* cubic AgNiSn (space group F-43m): PBEsol+SOC density of electronic states g(E) within roughly 0.2 eV on either side of the Fermi level 0.536 states/eV per atom, avg. Fermi velocity v_F 8.051 10⁵ m/s
* L21 MnRh₂Si: hybrid DFT (HSE06) density of electronic states g(E) within roughly 0.2 eV on either side of the Fermi level 0.231 states/eV per atom, electron spin polarization in an energy window around E_F 87.48 %, largest on-site spin moment 4.093 μB
* Pb2HgSTe2 (space group I4/mmm), at 4.5 GPa: DFT (LDA) density of electronic states g(E) within roughly 0.2 eV on either side of the Fermi level 0.090 states/eV per atom
* orthorhombic Fe₂CoPd (space group Cmmm), +1.5% biaxial strain parallel to (001), zero out-of-plane strain: DFT (r2SCAN) density of electronic states g(E) within roughly 0.2 eV on either side of the Fermi level 0.550 states/eV per atom, electron spin polarization in an energy window around E_F -53.89 %, largest on-site spin moment 3.091 μB